Within HSE06 ΔSCF on r²SCAN+rVV10 geometries, a surface Zr atom (bonded to 6 O, and to O of the adsorbate; 1.1 Å below the adsorbate-free surface's top heavy atom) beside intact adsorbed SiMe3(OMe) on bare monoclinic ZrO2(-111) (coverage 0.75 per nm²) (remark: its lab check passed, but had no case like this; at best metastable, as a reacted form is lower; less sure for a transition metal in a compound) is found to have a core-level Zr 3d5/2 binding-energy shift (relative to the substrate's own line) of 0.31 eV.